DFT results

F diffusion into the Si-terminated ZrSi2(021) surface, axes c < a < b, 1.6 F atoms/nm², from its most stable site up to 2.58 Å deep to that 2.58 to 5.16 Å deep | r²SCAN+rVV10 + harmonic transition-state theory on rescaled rev-vdW-DF2 geometries and vibrations (remark: not checked against measurements; the saddle leads to a state with a displaced host atom) | common logarithm of the first-order rate constant (s⁻¹) at 200 °C 4.0 | common logarithm of the first-order rate constant (s⁻¹) at 300 °C 5.5 | common logarithm of the first-order rate constant (s⁻¹) at 400 °C 6.6
amorphous Hf2Si2O5N2, reaction Si-O + HCl → Si-Cl + H-O of one molecule with one Si-O bond, at one 1.67 Å bond picked as typical, with the attacked Si bonded to 2 O and 2 N, and the leaving O to 2 Si at an angle of 129° to the bond | transition-state theory on r²SCAN+rVV10 (remark: not checked against measurements; a learned potential made the glass; other bonds change too; may be several orders of magnitude too high; the search is unsure in glasses with a metal; the highest of 2 saddles; rough, as the saddle's unstable mode wasn't resolved; no tunnelling or back reaction) | log₁₀ of the elementary-step rate constant in s⁻¹ once the molecule has reached the bond, at 25 °C 9.0 | lg r at 25 °C (reaction frequency r per bond in s⁻¹, gas uptake equilibrated at 1 bar) -24.7
outward diffusion of B at the Rh(100) surface, 1.7 B atoms/nm², from its most stable site up to 2.15 Å deep to that on the surface | r²SCAN+rVV10 + harmonic transition-state theory on rescaled rev-vdW-DF2 geometries and vibrations (remark: not checked against measurements) | common logarithm of the first-order rate constant (s⁻¹) at 200 °C 11.7 | common logarithm of the first-order rate constant (s⁻¹) at 300 °C 12.0 | common logarithm of the first-order rate constant (s⁻¹) at 400 °C 12.2
a-Si2N2O, reaction Si-N + CH3OH → Si-OCH3 + H-N of one molecule with one Si-N bond, one bond picked for low TS energy, r = 1.72 Å, attacked Si coordination: 1 O + 3 N, leaving N coordination: 3 Si (87°, 122° to the bond) | transition-state theory on r²SCAN+rVV10 (remark: not checked against measurements; a learned potential made the glass; may be several orders of magnitude too high; the attacked bond doesn't fully break; no tunnelling or back reaction) | log₁₀ of the elementary-step rate constant in s⁻¹ once the molecule has reached the bond, at 25 °C -2.7 | lg r at 25 °C (reaction frequency r per bond in s⁻¹, gas uptake equilibrated at 1 bar) -12.1
S migration toward the interior of molybdenum at its stepped (321) surface, 1.8 S atoms/nm², from the most stable surface site to the most stable site 2.15–4.3 Å below the surface | BEEF-vdW + harmonic transition-state theory on rescaled rev-vdW-DF2 geometries and vibrations (remark: not checked against measurements; rough, as the saddle is mainly a motion of other atoms; the saddle leads to a state with a displaced host atom) | common logarithm of the first-order rate constant (s⁻¹) at 200 °C -59.2 | common logarithm of the first-order rate constant (s⁻¹) at 300 °C -46.7 | common logarithm of the first-order rate constant (s⁻¹) at 400 °C -37.9
F diffusion toward the bulk at the W(100) surface, 1.2 × 10¹⁴ F atoms/cm², migration from the most favorable site no deeper than 2.15 Å to the most favorable one 2.15–4.3 Å deep | rev-vdW-DF2 + harmonic transition-state theory (remark: not checked against measurements) | common logarithm of the first-order rate constant (s⁻¹) at 200 °C 2.4 | common logarithm of the first-order rate constant (s⁻¹) at 300 °C 4.1 | common logarithm of the first-order rate constant (s⁻¹) at 400 °C 5.2
P diffusion into the Si-terminated NbSi2(10-12) surface, P coverage 1.0 atoms/nm², from the most stable surface site to the most stable subsurface site up to 2.15 Å deep | BEEF-vdW + harmonic transition-state theory on rescaled rev-vdW-DF2 geometries and vibrations (remark: not checked against measurements; the saddle leads to a state with a displaced host atom) | common logarithm of the first-order rate constant (s⁻¹) at 200 °C -26.5 | common logarithm of the first-order rate constant (s⁻¹) at 300 °C -19.7 | common logarithm of the first-order rate constant (s⁻¹) at 400 °C -14.9
amorphous GeS2, reaction Ge-S + NH3 → Ge-NH2 + H-S of one molecule with one Ge-S bond, at one 2.42 Å bond picked for a low product, with the attacked Ge bonded to 2 S, and the leaving S to 2 Ge at an angle of 89° to the bond | transition-state theory on r²SCAN+rVV10 (remark: not checked against measurements; a learned potential made the glass; may be several orders of magnitude too high; the highest of 2 saddles; no tunnelling or back reaction) | log₁₀ of the elementary-step rate constant in s⁻¹ once the molecule has reached the bond, at 25 °C 0.3
diffusion of subsurface C toward the Al/Ru-terminated RuAl(110) surface, 1.3 × 10¹⁴ C atoms/cm², migration from the most favorable site 2.15–4.3 Å deep to the most favorable one no deeper than 2.15 Å | RPBE + harmonic transition-state theory on rescaled rev-vdW-DF2 geometries and vibrations (remark: not checked against measurements) | common logarithm of the first-order rate constant (s⁻¹) at 200 °C -0.5 | common logarithm of the first-order rate constant (s⁻¹) at 300 °C 1.9 | common logarithm of the first-order rate constant (s⁻¹) at 400 °C 3.6
inward diffusion of N at the Ru(10-11) surface, 1.5 N atoms/nm², from its most stable site up to 2.15 Å deep to that 2.15 to 4.3 Å deep | r²SCAN+rVV10 + harmonic transition-state theory on rescaled rev-vdW-DF2 geometries and vibrations (remark: the same calculation in rev-vdW-DF2 missed its lab check) | common logarithm of the first-order rate constant (s⁻¹) at 200 °C -7.5 | common logarithm of the first-order rate constant (s⁻¹) at 300 °C -3.9 | common logarithm of the first-order rate constant (s⁻¹) at 400 °C -1.4